Calculated properties

r2SCAN on HSE06 geometries run on 4H-SiC (P63mc), C on Si's site next to a vacancy of Si, 4H polytype, charge -1, spin 3/2, on the hexagonal site of Si and the quasi-cubic site of Si, about Cs symmetry, nucleus: C with 1 C at 1.69 Å and 3 Si at 1.93 to 1.94 Å, 2.73 Å from the atom with the most spin finished: spin density integrated over the atom's Voronoi cell = 0.070 electrons
DD-PBE0 on HSE06 geometries run on Si-I, Rh_Si, charge 0, spin 1/2, about C3v symmetry, nucleus: Si with 1 Rh at 2.34 Å and 3 Si at 2.34 Å, with the most spin (remark: sensitive to the k-mesh) finished: spin density integrated over the atom's Voronoi cell = 0.216 electrons